* monoclinic (P21/c) ZrO2 with Al on 3.12% of cation sites and H on 1.56% of anion sites, zero stress, one Zr31AlO63H special quasirandom structure (SQS): HSE06 (remark: not checked against measurements) smallest pseudocubic lattice constant 5.145 Å, pseudocubic lattice parameter b_pc, with a_pc ≤ b_pc ≤ c_pc 5.180 Å, longest pseudocubic axis 5.330 Å
* amorphous In-Zn oxide (In:Zn = 2:1), O atom (bonded to 3 In and 1 Zn; 2.86 Å from the defect) at an O vacancy holding one H (charge -1; as H on metal; the missing O was bonded to 3 In and 1 Zn; nearest metals In at 1.9 Å, In at 2.1 Å, In at 2.6 Å, Zn at 2.7 Å and In at 2.9 Å): r2SCAN (remark: such values missed their lab check; a learned potential made the glass; it may ionize in a larger cell; metals trap two of the electrons, and in HSE06 such forms are almost never as stable as charge +1) ¹⁷O quadrupolar coupling constant C_Q -1.21 MHz, η_Q 0.46